First-principles data

bixbyite In2O3 (Ia-3, #206), zinc–nitrogen defect pair (Zn(In)–N(O)), charge state +1, total spin 1/2, In site with CN = 6 (avg. In–O 2.19 Å), point group ≈ C1 by r2SCAN on HSE06 geometries => sum of In atomic spin populations 0.00 electrons, sum of N atomic spin populations 0.66 electrons, sum of O atomic spin populations 0.32 electrons, sum of Zn atomic spin populations 0.02 electrons